Formula, Case, Method, Remark, ⁶⁷Zn C_Q [MHz], Asymmetry parameter of the nuclear quadrupole interaction
low-density a-InGaZnO4 model with ρ = 5.24 g·cm⁻³, "Zn atom (bonded to 4 O; to 5 O without the defect; 2.44 Å from the defect) at an O vacancy holding one H (charge +1; as H on metal; the missing O was bonded to 2 In and 2 Zn; nearest metals Zn at 1.7 Å, In at 2.3 Å, Zn at 2.4 Å, In at 2.8 Å and Zn at 4.3 Å)", r²SCAN, such values missed their lab check; a learned potential made the glass; includes a lasting rearrangement of the glass, -26.1, 0.65